Relaxed structures from a DFT study of these cases:
- an O vacancy with added H near the interface of amorphous Al2O3 on β-Ga2O3(-201)
- an O vacancy near the interface of amorphous Al2O3 on β-Ga2O3(-201)

They can include metastable forms and reference structures, such as a clean host or a free molecule. Learned potentials proposed many of the starting structures, and made any amorphous part.

A periodic cell (Al48Ga60HO161, charge +3), relaxed in HSE06:
270
Lattice="10.5862 0 0 0.3246 10.5813 0 0 0 25.3893" pbc="T T T"
Al 0.43 9.903 0.029
Ga 5.893 8.665 0.106
Ga 9.839 2.218 0.345
Ga 3.621 6.632 0.258
Ga 1.682 4.191 0.437
Ga 7.79 0.132 0.465
O 3.356 4.83 0.793
O 5.392 6.926 0.753
O 7.608 9.003 0.911
O 0.956 2.622 1.013
O 9.559 0.444 1.146
O 0.409 5.468 1.053
O 4.723 9.944 1.106
O 8.588 3.328 1.231
O 6.121 4.028 1.248
O 8.392 6.083 1.152
O 6.627 1.403 1.31
O 3.825 1.886 1.29
O 2.558 7.695 1.271
O 10.453 8.475 1.299
O 1.807 10.41 1.309
Ga 6.361 5.877 2.041
Ga 4.286 3.758 2.128
Ga 2.031 1.588 2.246
Ga 8.655 8.015 2.186
Ga 3.165 9.264 2.194
Ga 1.002 7.184 2.258
Ga 5.012 0.781 2.485
Ga 9.299 4.98 2.508
Ga 7.202 2.885 2.578
Ga 10.81 10.099 2.629
O 2.681 3.225 3.131
O 4.866 5.318 3.144
O 7.067 7.354 3.103
O 3.271 0.365 3.322
O 9.854 6.718 3.263
O 5.452 2.505 3.38
O 7.641 4.61 3.385
O 2.026 6.029 3.424
O 4.254 8.168 3.411
O 1.45 8.828 3.411
O 9.204 9.453 3.41
O 0.577 1.077 3.461
O 10.459 3.894 3.485
O 6.438 10.219 3.494
O 8.309 1.745 3.594
Ga 3.725 6.497 3.996
Ga 5.948 8.513 4.03
Ga 1.583 4.364 4.062
Ga 7.759 0.087 4.177
Ga 9.978 2.253 4.176
Ga 3.179 0.504 5.19
Ga 9.744 6.877 5.156
Ga 5.36 2.632 5.252
Ga 7.551 4.755 5.252
Ga 1.365 8.95 5.265
O 4.888 0.932 5.72
O 9.267 5.19 5.709
O 0.841 7.271 5.738
O 7.07 3.061 5.753
O 3.054 9.412 5.753
O 1.466 4.478 5.924
O 3.645 6.6 5.884
O 5.851 8.692 5.902
O 7.676 0.25 6.008
O 2.05 1.708 5.975
O 9.862 2.388 6.009
O 4.212 3.838 5.961
O 6.399 5.954 5.959
O 8.597 8.052 5.955
O 10.78 10.165 5.99
Ga 0.494 1.133 6.998
Ga 8.097 2.025 7.04
Ga 2.663 3.254 6.977
Ga 10.279 4.145 7.003
Ga 4.839 5.381 6.959
Ga 1.884 6.236 6.974
Ga 7.041 7.485 6.968
Ga 4.085 8.349 6.963
Ga 9.223 9.585 6.997
Ga 6.248 10.476 6.995
O 9.311 0.783 8.02
O 6.532 1.448 8.011
O 0.912 2.909 8.001
O 8.716 3.581 8.017
O 3.091 5.026 7.99
O 0.329 5.668 8.003
O 5.27 7.124 7.985
O 2.508 7.787 7.963
O 7.454 9.228 8.002
O 4.704 9.893 7.981
O 1.535 0.073 8.232
O 3.717 2.197 8.216
O 5.885 4.322 8.226
O 8.074 6.424 8.227
O 10.258 8.529 8.235
Ga 3.236 0.513 8.763
Ga 5.395 2.65 8.801
Ga 7.566 4.766 8.821
Ga 9.764 6.855 8.8
Ga 1.37 8.97 8.778
Ga 5.194 7.248 9.848
Ga 9.219 0.915 9.876
Ga 0.815 3.05 9.855
Ga 3.004 5.154 9.858
Ga 7.372 9.358 9.863
O 0.322 1.375 10.432
O 2.509 3.479 10.423
O 6.875 7.689 10.445
O 9.052 9.82 10.442
O 4.689 5.591 10.452
O 3.159 0.646 10.628
O 1.851 6.352 10.648
O 4.038 8.443 10.623
O 1.266 9.113 10.644
O 6.231 10.571 10.641
O 8.077 2.109 10.681
O 5.326 2.774 10.671
O 10.245 4.233 10.663
O 7.485 4.889 10.697
O 9.667 6.99 10.674
Ga 1.372 0.286 11.625
Ga 2.479 7.886 11.629
Ga 4.67 9.989 11.605
Ga 6.513 1.529 11.656
Ga 3.576 2.414 11.656
Ga 8.69 3.666 11.671
Ga 5.726 4.536 11.724
Ga 0.284 5.784 11.655
Ga 7.908 6.641 11.726
Ga 10.093 8.763 11.684
O 2.031 1.807 12.632
O 4.786 1.19 12.74
O 4.155 3.965 12.676
O 6.342 6.079 12.73
O 0.705 7.548 12.748
O 8.537 8.188 12.694
O 2.902 9.63 12.656
O 10.713 10.323 12.668
O 6.96 3.296 12.784
O 9.124 5.413 12.806
O 7.533 0.487 12.916
O 9.733 2.629 12.905
O 1.324 4.731 12.852
O 5.693 8.951 12.865
O 3.473 6.883 12.95
Ga 0.883 3.032 13.3
Ga 9.228 0.947 13.393
Ga 3.002 5.18 13.425
Ga 5.174 7.3 13.437
Ga 7.381 9.382 13.425
Al 2.836 9.757 14.406
Al 4.74 1.208 14.524
Al 0.597 7.649 14.53
Al 6.929 3.347 14.565
Al 9.165 5.479 14.606
O 4.476 10.169 14.982
O 1.346 0.277 15.146
O 6.348 1.754 15.147
O 0.212 5.999 15.112
O 2.173 8.274 15.134
O 0.89 2.981 15.155
O 8.575 3.851 15.2
O 5.714 4.509 15.225
O 2.935 5.094 15.247
O 9.144 1.129 15.277
O 3.588 2.311 15.338
O 5.347 7.383 15.306
O 10.034 8.778 15.303
O 7.275 9.474 15.292
O 8.03 6.637 15.369
Al 6.402 6.065 15.887
Al 1.956 1.75 15.978
Al 4.076 3.908 16.05
Al 10.596 10.392 16.049
Al 9.906 2.802 16.054
Al 5.57 9.028 16.166
Al 8.489 8.28 16.286
Al 7.195 0.652 16.371
Al 1.405 5.19 16.391
Al 2.321 8.359 16.913
O 5.631 0.058 17.137
O 0.182 1.471 17.081
O 10.508 4.215 17.146
O 8.866 10.068 17.127
O 1.533 6.819 17.338
O 3.923 9.045 17.279
O 2.609 4.167 17.383
O 6.783 8.106 17.375
O 1.032 9.536 17.438
O 6.744 5.395 17.482
O 2.65 1.071 17.558
O 7.523 2.134 17.65
O 5.004 3.485 17.627
O 9.326 7.263 17.686
Al 4.079 0.113 17.913
Al 1.101 0.526 18.261
Al 6.707 3.74 18.323
Al 8.146 6.077 18.305
H 8.141 1.816 18.359
Al 3.74 4.12 18.686
Al 0.365 7.394 18.652
Al 9.151 9.975 18.833
Al 10.163 4.186 18.862
O 8.42 4.389 18.91
Al 6.596 8.285 19.125
O 9.195 0.91 19.538
O 4.083 5.611 19.581
O 10.668 5.81 19.561
O 1.994 7.946 19.647
O 4.407 0.523 19.695
O 7.455 6.827 19.749
O 4.872 8.398 19.698
O 10.186 8.763 19.751
O 7.708 9.493 19.778
O 1.136 0.226 19.937
O 0.351 2.975 19.871
O 3.305 3.01 20.028
O 5.852 3.621 20.056
Al 3.529 7.223 20.086
Al 4.841 2.15 20.389
Al 10.393 1.33 20.823
Al 1.183 9.189 20.833
Al 4.374 9.737 20.798
Al 1.772 3.134 20.864
Al 5.018 5.312 21.145
Al 8.865 9.462 21.226
Al 0.276 5.841 21.316
Al 7.953 6.429 21.404
O 1.633 4.723 21.685
O 4.076 6.839 21.741
O 2.876 9.459 21.75
O 9.21 5.202 21.827
O 10.45 10.244 21.816
O 5.387 1.663 22.011
O 1.462 1.85 21.956
O 6.355 6.138 22.01
O 0.793 7.393 21.962
O 5.533 9.364 22.049
O 8.605 7.927 22.059
O 9.383 2.183 22.185
O 7.72 0.01 22.346
O 4.335 4.266 22.476
Al 6.07 0.133 22.788
Al 5.438 7.637 22.805
Al 8.863 3.709 22.908
Al 5.564 3.117 23.077
Al 2.705 4.767 23.118
Al 9.2 0.665 23.256
O 7.167 3.711 23.52
Al 3.075 9.433 23.566
Al 1.698 1.733 23.68
Al 0.97 7.365 23.711
Al 8.581 8.179 23.858
O 6.844 7.897 23.968
O 3.037 0.559 24.087
O 2.137 3.417 24.107
O 2.256 6.158 24.125
O 4.247 8.189 24.133
O 1.498 8.953 24.23
O 0.191 1.015 24.316
O 9.878 6.966 24.264
O 9.408 9.677 24.349
O 9.764 4.087 24.383
O 6.113 10.488 24.5
O 8.209 1.598 24.644
O 5.293 2.414 24.608
Al 4.44 0.927 25.243
Al 9.599 5.575 25.317
Al 6.921 2.873 25.354

A periodic cell (Al48Ga60HO161, charge +1), relaxed in HSE06:
270
Lattice="10.5862 0 0 0.3246 10.5813 0 0 0 25.3893" pbc="T T T"
Al 0.481 9.939 0.025
Ga 5.976 8.688 0.083
Ga 3.689 6.663 0.223
Ga 7.857 0.147 0.433
Ga 9.892 2.26 0.357
Ga 1.723 4.246 0.399
O 3.405 4.856 0.804
O 5.461 6.948 0.752
O 1.02 2.677 1.03
O 0.439 5.525 1.039
O 7.615 9.072 0.993
O 4.774 9.963 1.085
O 9.611 0.474 1.171
O 6.213 4.02 1.18
O 8.413 6.132 1.164
O 6.669 1.437 1.27
O 3.884 1.902 1.261
O 2.619 7.698 1.279
O 10.498 8.498 1.311
O 1.859 10.43 1.313
O 8.803 3.382 1.404
Ga 6.448 5.896 2.017
Ga 4.34 3.768 2.1
Ga 2.08 1.611 2.229
Ga 1.047 7.188 2.243
Ga 8.695 8.029 2.177
Ga 3.217 9.279 2.17
Ga 5.068 0.799 2.442
Ga 7.275 2.903 2.516
Ga 9.37 4.95 2.485
Ga 10.852 10.11 2.627
O 4.935 5.324 3.115
O 7.118 7.37 3.13
O 2.759 3.221 3.154
O 3.321 0.379 3.304
O 5.509 2.525 3.348
O 9.901 6.713 3.257
O 7.67 4.637 3.373
O 2.08 6.032 3.424
O 4.296 8.185 3.409
O 1.491 8.834 3.41
O 9.255 9.457 3.433
O 0.627 1.089 3.466
O 6.466 10.25 3.502
O 8.336 1.761 3.608
O 10.526 3.923 3.551
Ga 3.785 6.501 3.966
Ga 5.991 8.534 4.017
Ga 1.656 4.365 4.069
Ga 7.799 0.099 4.166
Ga 10.017 2.266 4.161
Ga 9.763 6.871 5.136
Ga 3.199 0.508 5.166
Ga 5.385 2.637 5.214
Ga 7.569 4.758 5.227
Ga 1.387 8.944 5.255
O 4.903 0.944 5.714
O 9.276 5.194 5.724
O 0.858 7.267 5.737
O 3.074 9.417 5.748
O 7.083 3.069 5.754
O 1.501 4.476 5.934
O 3.675 6.594 5.869
O 5.87 8.695 5.898
O 7.692 0.245 6.003
O 2.07 1.699 5.978
O 9.881 2.38 6.005
O 4.232 3.828 5.959
O 6.417 5.946 5.963
O 8.617 8.04 5.957
O 10.801 10.154 5.993
Ga 4.101 8.341 6.949
Ga 0.508 1.124 6.996
Ga 8.109 2.017 7.027
Ga 2.682 3.242 6.981
Ga 10.293 4.133 6.996
Ga 4.855 5.373 6.955
Ga 1.902 6.222 6.963
Ga 7.057 7.479 6.964
Ga 9.237 9.577 6.993
Ga 6.257 10.473 6.982
O 9.315 0.769 8.014
O 6.542 1.439 8.008
O 0.919 2.894 8.002
O 8.729 3.568 8.014
O 3.104 5.016 7.995
O 0.346 5.654 8.001
O 5.275 7.116 7.984
O 2.523 7.775 7.951
O 7.456 9.219 7.996
O 4.713 9.886 7.977
O 1.544 0.054 8.229
O 3.724 2.18 8.22
O 5.893 4.309 8.226
O 8.084 6.412 8.226
O 10.27 8.513 8.229
Ga 3.241 0.497 8.771
Ga 5.402 2.637 8.802
Ga 7.575 4.751 8.813
Ga 9.777 6.838 8.795
Ga 1.382 8.951 8.776
Ga 9.192 0.89 9.872
Ga 0.791 3.024 9.862
Ga 2.982 5.131 9.866
Ga 5.169 7.231 9.851
Ga 7.342 9.342 9.857
O 0.302 1.341 10.414
O 2.489 3.452 10.416
O 4.671 5.567 10.444
O 6.856 7.667 10.432
O 9.028 9.79 10.427
O 3.126 0.622 10.635
O 4.003 8.415 10.627
O 1.252 9.071 10.637
O 6.188 10.543 10.639
O 8.037 2.083 10.661
O 5.294 2.752 10.67
O 10.218 4.208 10.653
O 7.471 4.866 10.685
O 1.828 6.315 10.677
O 9.666 6.964 10.663
Ga 1.344 0.263 11.63
Ga 4.629 9.961 11.628
Ga 6.471 1.509 11.66
Ga 3.529 2.395 11.678
Ga 8.662 3.631 11.669
Ga 5.691 4.508 11.725
Ga 0.257 5.744 11.686
Ga 7.885 6.601 11.707
Ga 2.451 7.853 11.664
Ga 10.082 8.714 11.661
O 1.975 1.794 12.642
O 10.688 10.273 12.63
O 4.734 1.165 12.743
O 4.115 3.947 12.677
O 6.318 6.048 12.712
O 8.524 8.142 12.667
O 2.862 9.598 12.665
O 6.917 3.274 12.767
O 9.107 5.393 12.784
O 0.67 7.525 12.786
O 5.657 8.888 12.85
O 7.496 0.433 12.871
O 9.699 2.563 12.862
O 1.286 4.67 12.874
O 3.448 6.833 12.966
Ga 9.203 0.882 13.362
Ga 0.813 2.987 13.387
Ga 7.35 9.32 13.37
Ga 2.954 5.138 13.471
Ga 5.149 7.241 13.472
Al 2.765 9.734 14.428
Al 4.661 1.194 14.544
Al 6.884 3.356 14.563
Al 9.129 5.463 14.597
Al 0.534 7.644 14.593
O 4.424 10.132 14.942
O 1.27 0.249 15.141
O 6.307 1.736 15.079
O 8.533 3.854 15.107
O 10.751 5.98 15.121
O 9.023 0.95 15.201
O 0.736 2.922 15.222
O 2.126 8.245 15.156
O 7.26 9.406 15.232
O 5.669 4.494 15.255
O 2.877 5.049 15.284
O 5.322 7.331 15.326
O 3.519 2.294 15.373
O 7.987 6.607 15.368
O 9.95 8.75 15.417
Al 7.245 0.488 16.032
Al 1.844 1.71 16.016
Al 6.39 6.022 15.97
Al 4.029 3.883 16.126
Al 9.702 2.788 16.228
Al 5.516 8.996 16.162
Al 10.48 10.372 16.171
Al 8.433 8.189 16.372
Al 1.346 5.173 16.454
O 5.609 0.067 17.015
Al 2.301 8.316 16.955
O 0.125 1.387 17.112
H 8.271 2.406 17.121
O 10.463 4.219 17.198
O 6.753 8.09 17.341
O 3.92 9.016 17.254
O 8.672 10.33 17.268
O 2.57 4.14 17.428
O 1.485 6.794 17.354
O 2.598 1.007 17.541
O 6.806 5.339 17.541
O 1.001 9.465 17.451
O 5.001 3.56 17.695
O 9.305 7.213 17.698
Al 4.074 0.106 17.884
Al 1.066 0.427 18.28
Al 8.2 6.006 18.376
Al 6.69 3.727 18.588
Al 3.71 4.14 18.738
Al 0.318 7.451 18.699
Al 7.779 0.516 18.848
Al 10.184 4.138 18.926
O 6.638 1.907 19.027
O 8.437 4.336 19.034
Al 6.61 8.294 19.11
O 4.374 0.456 19.636
O 4.009 5.63 19.609
O 10.683 5.777 19.565
O 2.059 7.971 19.609
O 7.488 6.862 19.739
O 4.898 8.356 19.703
O 7.512 9.647 19.735
O 9.111 0.699 19.921
O 0.415 2.902 19.873
O 10.271 8.61 19.926
O 1.139 0.206 19.953
O 3.442 2.936 20.011
Al 3.539 7.231 20.12
Al 5.179 2.086 20.152
O 5.849 3.918 20.272
Al 1.896 3.07 20.823
Al 1.2 9.141 20.843
Al 4.398 9.728 20.77
Al 10.499 1.292 20.91
Al 9.043 9.616 20.889
Al 5.059 5.333 21.153
Al 0.321 5.827 21.31
Al 8.002 6.515 21.4
O 1.67 4.671 21.653
O 2.911 9.432 21.745
O 4.103 6.851 21.774
O 5.508 1.641 21.892
O 9.236 5.245 21.852
O 8.655 8.044 21.938
O 10.595 10.251 21.925
O 1.541 1.831 21.96
O 6.402 6.218 22.025
O 0.915 7.322 21.997
O 5.532 9.38 22.061
O 9.477 2.219 22.248
O 8.145 10.564 22.327
O 4.353 4.313 22.516
Al 6.161 0.126 22.716
Al 5.49 7.659 22.789
Al 5.576 3.1 22.929
Al 8.887 3.741 22.912
Al 2.728 4.775 23.089
Al 9.267 0.653 23.226
O 7.167 3.688 23.479
Al 3.114 9.422 23.54
Al 1.742 1.738 23.679
Al 1.012 7.365 23.727
Al 8.641 8.297 23.684
O 6.921 7.963 23.953
O 3.063 0.545 24.085
O 2.148 3.431 24.102
O 2.276 6.136 24.163
O 9.893 7.045 24.238
O 4.289 8.181 24.155
O 1.545 8.952 24.255
O 0.245 1.039 24.357
O 9.742 4.153 24.414
O 9.428 9.735 24.403
O 5.261 2.413 24.493
O 6.183 10.521 24.461
O 8.264 1.675 24.686
Al 4.476 0.925 25.189
Al 6.849 2.849 25.226
Al 9.61 5.666 25.301

A periodic cell (Al48Ga60HO161, charge +2, net moment 1 μB), relaxed in HSE06:
270
Lattice="10.5862 0 0 0.3246 10.5813 0 0 0 25.3893" pbc="T T T"
Al 0.464 9.951 0.032
Ga 5.955 8.706 0.099
Ga 3.67 6.675 0.226
Ga 7.84 0.163 0.447
Ga 9.876 2.267 0.372
Ga 1.702 4.252 0.418
O 5.442 6.961 0.748
O 3.388 4.865 0.794
O 1.002 2.682 1.041
O 0.423 5.535 1.046
O 7.603 9.082 0.992
O 4.756 9.975 1.088
O 9.594 0.486 1.178
O 6.197 4.035 1.186
O 8.398 6.147 1.164
O 6.655 1.451 1.275
O 3.867 1.913 1.266
O 2.601 7.71 1.277
O 10.484 8.508 1.309
O 1.844 10.44 1.314
O 8.783 3.394 1.4
Ga 6.433 5.908 2.013
Ga 4.326 3.78 2.099
Ga 2.068 1.618 2.236
Ga 1.034 7.196 2.242
Ga 8.683 8.037 2.179
Ga 3.202 9.287 2.171
Ga 5.056 0.809 2.444
Ga 7.262 2.914 2.523
Ga 9.358 4.959 2.483
Ga 10.841 10.116 2.632
O 2.747 3.233 3.149
O 4.923 5.334 3.11
O 7.105 7.377 3.125
O 3.311 0.385 3.305
O 5.499 2.532 3.35
O 9.892 6.719 3.257
O 7.664 4.643 3.375
O 2.069 6.042 3.424
O 4.284 8.194 3.409
O 1.483 8.839 3.408
O 9.244 9.462 3.433
O 0.618 1.094 3.47
O 6.456 10.258 3.501
O 8.326 1.769 3.608
O 10.514 3.931 3.551
Ga 3.774 6.509 3.961
Ga 5.981 8.541 4.011
Ga 1.645 4.373 4.065
Ga 7.789 0.106 4.161
Ga 10.007 2.273 4.157
Ga 9.768 6.866 5.133
Ga 3.205 0.502 5.165
Ga 5.389 2.632 5.213
Ga 7.574 4.753 5.226
Ga 1.392 8.939 5.251
O 4.906 0.942 5.719
O 9.279 5.193 5.73
O 0.86 7.265 5.742
O 7.085 3.067 5.76
O 3.076 9.415 5.752
O 1.502 4.473 5.933
O 3.677 6.593 5.866
O 5.874 8.693 5.895
O 7.696 0.242 6.001
O 2.075 1.694 5.975
O 9.883 2.377 6.004
O 4.237 3.824 5.954
O 6.422 5.943 5.958
O 8.624 8.035 5.955
O 10.806 10.148 5.99
Ga 4.861 5.369 6.941
Ga 4.108 8.335 6.943
Ga 0.514 1.118 6.982
Ga 8.116 2.011 7.022
Ga 2.688 3.237 6.967
Ga 10.299 4.128 6.992
Ga 1.908 6.218 6.958
Ga 7.063 7.474 6.951
Ga 9.243 9.571 6.979
Ga 6.264 10.467 6.976
O 9.323 0.76 8.01
O 6.553 1.43 8.009
O 0.928 2.885 7.996
O 8.739 3.558 8.018
O 3.114 5.008 7.986
O 0.356 5.645 8.005
O 5.287 7.109 7.976
O 2.533 7.766 7.954
O 7.467 9.211 7.991
O 4.723 9.878 7.975
O 1.546 0.054 8.23
O 3.727 2.18 8.217
O 5.896 4.309 8.223
O 8.086 6.411 8.228
O 10.271 8.514 8.233
Ga 3.248 0.492 8.751
Ga 5.41 2.633 8.782
Ga 7.583 4.745 8.799
Ga 9.784 6.833 8.779
Ga 1.389 8.946 8.76
Ga 0.813 3 9.846
Ga 3.008 5.112 9.848
Ga 5.199 7.21 9.834
Ga 7.369 9.324 9.844
Ga 9.215 0.869 9.858
O 0.315 1.327 10.428
O 2.504 3.44 10.416
O 4.69 5.555 10.447
O 6.877 7.656 10.441
O 9.046 9.778 10.444
O 3.144 0.606 10.622
O 4.038 8.392 10.621
O 1.275 9.054 10.631
O 6.212 10.523 10.626
O 8.066 2.057 10.668
O 5.315 2.74 10.658
O 10.245 4.175 10.662
O 7.491 4.85 10.678
O 1.857 6.291 10.67
O 9.687 6.947 10.658
Ga 1.371 0.242 11.615
Ga 6.488 1.49 11.631
Ga 2.485 7.829 11.633
Ga 4.66 9.94 11.598
Ga 3.55 2.38 11.653
Ga 8.683 3.607 11.656
Ga 5.716 4.491 11.71
Ga 0.287 5.718 11.657
Ga 7.911 6.583 11.691
Ga 10.111 8.691 11.651
O 2.003 1.773 12.639
O 2.904 9.574 12.641
O 10.724 10.242 12.648
O 4.751 1.151 12.717
O 4.143 3.926 12.674
O 6.348 6.026 12.717
O 8.559 8.114 12.685
O 6.945 3.26 12.758
O 9.134 5.365 12.763
O 0.706 7.495 12.768
O 7.491 0.418 12.872
O 9.704 2.542 12.896
O 1.305 4.658 12.879
O 5.688 8.881 12.86
O 3.472 6.827 12.969
Ga 9.202 0.848 13.336
Ga 0.834 2.967 13.356
Ga 7.384 9.3 13.37
Ga 2.984 5.123 13.452
Ga 5.18 7.226 13.454
Al 2.861 9.687 14.388
Al 4.688 1.19 14.5
Al 6.916 3.338 14.544
Al 9.163 5.423 14.553
Al 0.59 7.586 14.555
O 4.488 10.121 14.929
O 1.39 0.267 15.073
O 6.327 1.724 15.052
O 8.568 3.828 15.113
O 0.186 5.947 15.11
O 2.154 8.245 15.146
O 9.042 0.751 15.191
O 0.787 2.914 15.217
O 5.695 4.462 15.246
O 2.914 5.069 15.275
O 7.993 6.54 15.327
O 5.36 7.327 15.324
O 7.343 9.375 15.272
O 3.575 2.301 15.355
O 10.007 8.69 15.406
Al 6.384 5.981 15.94
Al 10.756 10.312 15.909
Al 7.205 0.485 16.007
Al 1.942 1.74 15.981
Al 4.051 3.898 16.117
Al 9.797 2.871 16.23
Al 5.546 8.98 16.179
Al 8.465 8.039 16.269
Al 1.375 5.18 16.447
O 5.605 0.063 17.008
Al 2.335 8.289 16.955
O 0.083 1.326 17.064
O 10.497 4.253 17.213
O 3.941 9.011 17.243
O 2.551 4.103 17.391
O 1.5 6.787 17.353
O 6.824 8.138 17.353
O 1.046 9.477 17.366
O 8.197 0.239 17.491
H 8.998 0.805 17.455
O 2.598 1.012 17.518
O 6.761 5.414 17.557
O 4.971 3.64 17.704
O 9.317 7.197 17.666
Al 4.076 0.107 17.886
Al 1.066 0.417 18.248
Al 8.177 6.046 18.388
Al 6.608 3.829 18.631
Al 3.653 4.191 18.732
Al 0.314 7.448 18.709
Al 10.143 4.16 18.933
O 8.394 4.363 19.016
Al 7.571 0.653 19.132
O 6.506 2.021 19.096
Al 6.591 8.314 19.122
O 4.334 0.494 19.638
O 3.925 5.675 19.61
O 10.651 5.796 19.574
O 2.019 8.012 19.577
O 4.87 8.393 19.691
O 7.487 6.903 19.754
O 7.434 9.676 19.81
O 1.067 0.228 19.923
O 0.368 2.925 19.879
O 10.23 8.64 19.898
O 9.029 0.753 20.005
O 3.376 2.983 20.006
Al 3.496 7.282 20.122
Al 5.059 2.17 20.203
O 5.775 4.009 20.295
Al 1.838 3.106 20.839
Al 1.161 9.166 20.842
Al 4.376 9.761 20.776
Al 10.465 1.317 20.933
Al 9.024 9.623 20.931
Al 4.996 5.396 21.18
Al 0.278 5.851 21.326
Al 7.968 6.543 21.426
O 1.622 4.694 21.672
O 2.876 9.458 21.726
O 4.067 6.91 21.768
O 5.458 1.691 21.908
O 9.197 5.267 21.855
O 10.57 10.261 21.929
O 1.513 1.841 21.955
O 6.36 6.266 22.031
O 0.887 7.357 21.981
O 8.64 8.067 21.957
O 5.497 9.423 22.073
O 7.786 0.016 22.343
O 9.46 2.244 22.268
O 4.31 4.356 22.535
Al 6.128 0.167 22.737
Al 5.462 7.703 22.805
Al 8.861 3.763 22.93
Al 5.542 3.149 22.959
Al 2.681 4.788 23.114
Al 9.235 0.681 23.25
O 7.142 3.717 23.49
Al 3.09 9.443 23.533
Al 1.715 1.75 23.682
Al 0.989 7.391 23.721
Al 8.618 8.315 23.711
O 6.895 7.993 23.958
O 3.042 0.565 24.077
O 2.114 3.439 24.111
O 2.244 6.162 24.16
O 9.875 7.063 24.237
O 4.261 8.205 24.154
O 1.522 8.976 24.245
O 0.222 1.053 24.361
O 9.728 4.178 24.415
O 9.408 9.755 24.409
O 5.239 2.435 24.508
O 6.157 10.545 24.473
O 8.245 1.691 24.69
Al 4.449 0.942 25.195
Al 6.834 2.863 25.241
Al 9.597 5.685 25.306
